{"formula": "triclinic Lu7BiMo4O24", "sg": "#1", "case": "(1-10) surface plane", "xc": "r2SCAN+U", "surface energy [J/m2]": 0.9}
{"formula": "monoclinic CsGaTe2", "sg": "#15", "xc": "DFT-HSE06", "calculated band gap [eV]": 2.3}
{"formula": "rhombohedral Ni2Be3Si", "sg": "#166", "xc": "DFT-r2SCAN", "net magnetic moment [μB/atom]": 0.0}
{"formula": "rhombohedral SnBiAsTe", "sg": "#160", "xc": "DFT-r2SCAN", "bulk modulus [GPa]": 34}
{"formula": "cubic CaTiO3", "xc": "G0W0@r2SCAN", "calculated excess of the least direct gap over the band gap by G0W0, before the exciton [eV]": 0.51}
{"formula": "In4Se3S2", "sg": "C2/m", "case": "(100) surface", "xc": "r2SCAN+rVV10", "work function [eV]": 5.0}
{"formula": "TiPtSi", "sg": "F-43m", "xc": "r2SCAN+rVV10", "volume [Å³/atom]": 17}
{"formula": "orthorhombic Cs2K4Pd3C6", "sg": "#20", "xc": "DFT-r2SCAN", "formation energy [eV/atom]": 0.0}
{"formula": "ScMg3Si4", "sg": "Pmm2", "xc": "DFT-r2SCAN", "width of the hyperbolic range of photon energy [eV]": 0.00, "chroma C*": 4, "lightness L*": 73, "redness a*": 3, "yellowness b*": 2, "least plasma energy over polarisations [eV]": 2.62}
{"formula": "hexagonal W2OsN", "sg": "#187", "xc": "r2SCAN, with independent particles", "film's extinction coefficient k at 365 nm": 2.85, "film's refractive index n at 365 nm": 4.53}
{"formula": "orthorhombic Be4Si3S10", "sg": "#21", "xc": "r2SCAN+rVV10", "shear modulus [GPa]": 47, "Young's modulus [GPa]": 113}
{"formula": "hexagonal CaTaN2", "sg": "#194", "xc": "DFT-r2SCAN", "remark": "the magnetic order is undecided", "net magnetic moment [μB/atom]": 0.1}